First-principles data

Crystal & Symmetry & System & Functional & Remark & Result \\
\hline
InAl$_3$As$_3$Sb & P1, no. 1 & neutral Al vacancy (next to 3 As and 1 Sb), 32-atom cell & r2SCAN meta-GGA & - & average nearest-neighbor outward relaxation at the defect site -0.172 angstrom; maximum change in position of a host atom 0.392 angstrom \\
HfTaNb & P3m1, no. 156 & neutral Nb-on-Ta antisite, 27-atom cell & r2SCAN meta-GGA & - & average nearest-neighbor outward relaxation at the defect site 0.003 angstrom; maximum change in position of a host atom 0.018 angstrom \\
FeCo4Ga3 & R-3m & neutral Ga vacancy (8-fold site), 32-atom cell & DFT (PBEsol) & - & average nearest-neighbor outward relaxation at the defect site 0.007 angstrom; maximum change in position of a host atom 0.066 angstrom \\
TiTa$_3$NbC$_5$ & Cm, no. 8 & neutral Ta vacancy (site 3 of 3), 30-atom cell & r2SCAN meta-GGA & - & average nearest-neighbor outward relaxation at the defect site 0.064 angstrom; maximum change in position of a host atom 0.138 angstrom \\
Ca$_2$RhAl$_3$ & R-3m, no. 166 & neutral Ca-on-Al antisite, 24-atom cell & r2SCAN meta-GGA & - & average nearest-neighbor outward relaxation at the defect site 0.123 angstrom; maximum change in position of a host atom 0.128 angstrom \\
V$_4$W$_3$Mn & P4/mmm, no. 123 & neutral W vacancy (8-fold site), 32-atom cell & r2SCAN meta-GGA & - & average nearest-neighbor outward relaxation at the defect site -0.030 angstrom; maximum change in position of a host atom 0.031 angstrom \\
Mg$_2$GeSi$_2$O$_8$ & C2/m, no. 12 & neutral O vacancy (site 2 of 4), 26-atom cell & HSE06 hybrid DFT & doubtful: the result may have an error that comes from the set-up or the analysis & average nearest-neighbor outward relaxation at the defect site 0.027 angstrom \\
SrMgLaIn & F-43m, no. 216 & neutral La-on-Mg antisite, 32-atom cell & DFT (PBEsol) & - & average nearest-neighbor outward relaxation at the defect site 0.093 angstrom; maximum change in position of a host atom 0.243 angstrom \\
Heusler ErPd2In & - & neutral In-on-Er antisite, 32-atom cell & DFT (PBEsol) & - & average nearest-neighbor outward relaxation at the defect site -0.129 angstrom; maximum change in position of a host atom 0.129 angstrom \\
Cu$_6$TaVTe$_8$ & P-4m2, no. 115 & neutral Te vacancy (next to 3 Cu and 1 Ta), 32-atom cell & r2SCAN meta-GGA & - & average nearest-neighbor outward relaxation at the defect site -0.220 angstrom; maximum change in position of a host atom 0.738 angstrom \\
HfZrN2O & I4mm & neutral Zr vacancy, 25-atom cell & r2SCAN meta-GGA & - & average nearest-neighbor outward relaxation at the defect site 0.094 angstrom; maximum change in position of a host atom 0.115 angstrom \\
MgYCu4 & F-43m & neutral Cu-on-Y antisite, 24-atom cell & r2SCAN meta-GGA & - & average nearest-neighbor outward relaxation at the defect site -0.098 angstrom; maximum change in position of a host atom 0.286 angstrom \\
Zn$_7$SSe$_6$ & Imm2, no. 44 & neutral Zn vacancy (site 3 of 4), 28-atom cell & r2SCAN meta-GGA & - & average nearest-neighbor outward relaxation at the defect site -0.109 angstrom; maximum change in position of a host atom 0.182 angstrom \\
Mg2Pb3S5 & C2/m & neutral S-on-Pb antisite (site 2 of 2), 40-atom cell & r2SCAN meta-GGA & - & average nearest-neighbor outward relaxation at the defect site -0.043 angstrom; maximum change in position of a host atom 0.515 angstrom \\
Y$_2$IrNi$_3$As$_4$ & P-4m2, no. 115 & neutral As-on-Ni antisite (4-fold site), 30-atom cell & r2SCAN meta-GGA & - & average nearest-neighbor outward relaxation at the defect site 0.307 angstrom; maximum change in position of a host atom 0.495 angstrom \\
Cd2Hg2SeTe3 & Amm2 & neutral Te-on-Cd antisite (next to 2 Se and 2 Te), 32-atom cell & r2SCAN meta-GGA & - & average nearest-neighbor outward relaxation at the defect site 0.148 angstrom; maximum change in position of a host atom 0.413 angstrom \\